Within r2SCAN+rVV10, a ferroelectric Pca2_1 Hf$_{0.5}$Zr$_{0.5}$O$_{2}$(001) film sandwiched between Pd(111) electrodes under short-circuit conditions (8 cation planes thick, ordered alloy, fcc Pd strained to fit the film, abrupt single-domain model, polarization counted from cubic fluorite, at the interface that the polarization points toward) (remark: not checked against measurements; the electrode is strained by up to 5.4%) is found to have a 2D density of Hf(film)···Pd(electrode) close contacts of 15.1 per nm², a minimum distance between Hf in the film and Pd in the electrode of 2.79 Å and an average Hf(film)–Pd(electrode) bond length of 3.07 Å.